Simulation summary

| Formula | Space group | Functional | DOS within ~0.4 eV of EF [states/eV per atom] |
|---|---|---|---|
| MoSi2-type Ti2Zn | I4/mmm | GGA-PBEsol | 0.905 |